DFT results

| Formula | System | Theory | Mode kinetic energy fraction on the defect S | Squared amplitude of the normalized mass-weighted eigenvector on a Ga atom 2.26 Å from the defect S | Fraction of the mode's kinetic energy on a Ga atom 2.24 Å from the defect's S atom (larger fraction of 2 such atoms) | Mode KE fraction on one Ga at 2.24 Å from defect S (lower of 2 values) | Vibration angle of the defect's S atom with respect to the c-axis [degrees] |
|---|---|---|---|---|---|---|---|
| wurtzite GaN | S on the N site next to the Ga vacancy, charge -2, Cs symmetry, local vibrational mode: the 4th highest of 4, in a phonon gap | r²SCAN | 0.43 | 0.17 | 0.11 | 0.09 | 57 |